{"formula": "HfZrO4", "sg": "Pc", "case": "interstitial H next to interstitial O, polar orthorhombic phase, Hf and Zr in alternate (001) planes, charge 0, spin 1/2, about C1 symmetry, nucleus: H with 1 O at 0.99 Å and 1 Zr at 2.27 Å, part of the defect, 3.2 Å from the atom with the most spin", "xc": "r2SCAN on HSE06 geometries", "remark": "this charge is never the stable one", "isotropic ¹H hyperfine coupling a [MHz]": 4.16, "axial ¹H hyperfine coupling b (A∥ = a + 2b) [MHz]": 2.36, "net spin on the atom (in its Voronoi cell) [electrons]": 0.003}